Computed values

amorphous Ga2O3, O atom (bonded to 3 Ga; 2.42 Å from the defect) at an O vacancy (charge +2; the missing O was bonded to 3 Ga; nearest metals Ga at 1.6 Å, Ga at 2.1 Å, Ga at 2.2 Å, Ga at 3.1 Å and Ga at 3.3 Å) / HSE06 on r²SCAN geometries (remark: such values missed their lab check; a learned potential made the glass; includes a lasting rearrangement of the glass) / quadrupole coupling C_Q of ¹⁷O: 5.75 MHz
baddeleyite-type hafnium oxide, Sn–N complex (Sn_Hf–N_i), charge +2, spin 1/2, about C1 symmetry, nucleus: Hf with 7 O at 2.02 to 2.26 Å and 1 N at 2.94 Å, 2.94 Å from the atom with the most spin / PBEsol on HSE06 geometries / net spin on the atom (in its Voronoi cell): 0.009 electrons